formula & space group & case & theory & remark & result \\
\hline
AlZr$_2$Mn & Fm-3m, No. 225 & - & PBE & - & magnetization M 0.03 μB/atom \\
NiPtSi & F-43m, No. 216 & - & PET-OMat-S (machine-learned potential) & - & C$_{11}$ 163.2 GPa; C$_{12}$ 175.3 GPa; C$_{44}$ -34.65 GPa \\
HfAsI & P3m1, No. 156 & +1% isotropic strain within the (0001) plane & PBE+D3(BJ) & - & static k value 20.0 \\
PbSi$_9$ & I-4, No. 82 & under +1.8% shear between [110] and [001] & GLLB-SC & doubtful & effective mass of electrons 0.27 mₑ \\
Ag2NiSn & Pm & +2.4% biaxial strain in the (001) plane & PBE & - & d$_{max}$ from Sn to its first coordination shell 3.338 Å; strain component in the direction normal to (001) -2.349 % \\
B$_2$NP & P3m1, No. 156 & uniaxially strained by +3% along [0001], zero transverse strain & PBEsol & - & lowest Γ-point phonon frequency excluding acoustic modes (imaginary reported as negative) 278.4 cm^-1 \\
GaInScN$_3$ & C2/m, No. 12 & constrained to the ScInAlN$_3$ lattice & LDA & - & theoretical E$_g$ (direct) 2.138 eV \\
TaAlO$_4$ & C2/m, No. 12 & -1.5% uniaxial strain parallel to [010] & PBE & - & directional harmonic mean hole mass ⟨1/m$_h$*⟩⁻¹ 2.829 mₑ; strain energy E$_s$ 2.533 meV per atom; axial stress under uniaxial loading (tensile positive) -4.277 GPa \\